First-principles data

formula	space group	case	method	mean atomic volume [Å³ per atom]
C7H7IN2S	P-1	at 2 GPa	rVV10	11.0